Simulation summary

IrLa2Cl in R-3m by r²SCAN+rVV10 => average La Bader charge 1.46 e, average Ir Bader charge -2.03 e, average Cl Bader charge -0.88 e
Ca3CoSe4O12 in I4_1/a by r²SCAN+U => opposite-spin valence band edge below the VBM 0.55 eV, onset of opposite-spin states above the bottom of the conduction band 0.53 eV
C12H8Cl2CuN4 in P21/c by r²SCAN+rVV10 => magnetic moment 0.00 μB/atom
Pt4Pd2Mg in C2/m by r²SCAN => elastic stiffness C44 79.5 GPa, elastic stiffness C55 58.2 GPa, elastic stiffness C66 105 GPa, elastic stiffness C15 -24.5 GPa, elastic stiffness C25 7.1 GPa, elastic stiffness C35 29.3 GPa
MoPd5Cu4 in P4/mmm by r²SCAN => E_form -0.09 eV per atom
SrCa2ZnO4 in Cmcm by r²SCAN => average Bader volume per Sr atom 16.9 Å3, average Bader volume per Ca atom 11.6 Å3, average Bader volume per Zn atom 10.2 Å3, average Bader volume per O atom 15.6 Å3
HoAu3 in Pmmn by r²SCAN => reflectivity for light of wavelength 450 nm 48 %, reflectivity for light of wavelength 550 nm 60 %, reflectivity for light of wavelength 633 nm 65 %, reflectivity for light of wavelength 650 nm 64 %
Ti6Bi7BaO24 in P1 by r²SCAN => B/G 1.61, longitudinal sound velocity vL 4.56 km s⁻¹, transverse elastic wave velocity vt 2.66 km s⁻¹, Debye sound velocity vD 2.95 km s⁻¹, θ_Debye 372 K, κph,min 0.99 W/(m K)
C9H9BrN2O4 in P-1 by r²SCAN+rVV10 => B/G 3.88, longitudinal sound velocity vL 3.14 km s⁻¹, transverse elastic wave velocity vt 1.38 km s⁻¹, Debye sound velocity vD 1.55 km s⁻¹, θ_Debye 213 K, κph,min 0.69 W/(m K)
ZrYSi2 in Amm2 by r²SCAN => Vzz at the Y nucleus -0.88 ×10²¹ V/m², η of the EFG at Y 0.79, Vzz at the Zr nucleus -1.38 ×10²¹ V/m², η of the EFG at Zr 0.85, unsigned quadrupole coupling constant (QCC) of Zr 5.86 MHz, highest-frequency Zr NQR line 1.59 MHz
Nb5B2P in I4/mcm by r²SCAN => E_form -0.85 eV per atom
VMnBaF7 in C2/c by r²SCAN+U => average Ba Bader charge 1.76 e, average Mn Bader charge 1.65 e, average V Bader charge 2.13 e, average F Bader charge -0.79 e
Y5Te3 in P6_3/mcm by r²SCAN+rVV10 => Drude plasma energy ħΩ_p 2.80 eV, rms electron group velocity at EF 4.11 ×10⁵ m/s, ρ0 × λ 27.8 ×10⁻¹⁶ Ω m², smallest principal plasma frequency 2.25 eV, maximum plasma frequency 3.67 eV, product of bulk resistivity and mean free path (ρ0λ) along the optimal axis 17.4 ×10⁻¹⁶ Ω m²
In2Pd3Ba in P6/mmm by r²SCAN => position of the reflectivity dip 440 nm, reflectance at the local minimum of the reflection spectrum 40 %
Co3Ge in Pm-3m by r²SCAN => average Bader volume per Co atom 11.0 Å3, average Bader volume per Ge atom 13.5 Å3
NaLiP2O6 in C2/c by r²SCAN => m* of holes at 2° from the a-axis 4.4 m₀, hole effective mass at 2 degrees from the direction perpendicular to the ab plane 9.1 m₀, mh* along b 10 m₀